DFT results

Ni2Al3 [#164], B bound to the Al vacancy, energetically preferred site on the Al sublattice | RPBE on rescaled r²SCAN geometries (remark: not checked against measurements; the lowest interstitial has a host atom off its site, which may take a high barrier to reach; in the undisturbed crystal it would dissolve less, bind to vacancies more strongly and perhaps move faster) | log₁₀(N_vac/N_host) for a trapped B fraction of 0.5 at T = 100 °C: -33.3 | log₁₀(N_vac/N_host) for a trapped B fraction of 0.5 at T = 400 °C: -18.4 | log₁₀(N_vac/N_host) for a trapped B fraction of 0.5 at T = 800 °C: -11.5